First-principles data

Within r²SCAN+rVV10, an unsupported (101) nanosheet comprising 5 cationic layers of t-HfO2 (P42/nmc) (3.6 × 3.6 × 5.2 Å cell setting, bare surfaces, lateral lattice parameters relaxed, areas from the unrelaxed slab) (remark: not checked against measurements; the film left that phase as it relaxed, and what it became depends on the search) is found to have a mean cation Bader charge in cation layer 1 (counted from the surface, mean of both faces) of 2.64 e, a mean cation Bader charge in cation layer 2 (counted from the surface, mean of both faces) of 2.64 e and a mean cation Bader charge in cation layer 3 (counted from the surface, mean of both faces) of 2.64 e. a free-standing (010) slab of monoclinic (P21/c) ZrO2 with 6 cation layers (1 HCl adsorbed on each surface per 27 Å² cell) was studied in r²SCAN+rVV10 (remark: not checked against measurements), where its mean cation Bader charge in cation layer 1 (counted from the surface, mean of both faces) equals 2.62 e, its mean cation Bader charge in cation layer 2 (counted from the surface, mean of both faces) equals 2.67 e and its mean cation Bader charge in cation layer 3 (counted from the surface, mean of both faces) equals 2.67 e. a free-standing (010) slab of monoclinic (P21/c) Hf0.5Zr0.5O2 with 6 cation layers (layered Hf/Zr ordering, 2 adsorbed NH3 per face, 27 Å² surface cell) was studied in r²SCAN+rVV10 (remark: not checked against measurements; sensitive to the arrangement of H), where its mean cation Bader charge in cation layer 1 (counted from the face with the higher vacuum level) equals 2.62 e, its mean cation Bader charge in cation layer 2 (counted from the face with the higher vacuum level) equals 2.66 e, its mean cation Bader charge in cation layer 3 (counted from the face with the higher vacuum level) equals 2.66 e, its mean cation Bader charge in cation layer 4 (counted from the face with the higher vacuum level) equals 2.66 e, its mean cation Bader charge in cation layer 5 (counted from the face with the higher vacuum level) equals 2.66 e and its mean cation Bader charge in cation layer 6 (counted from the face with the higher vacuum level) equals 2.62 e.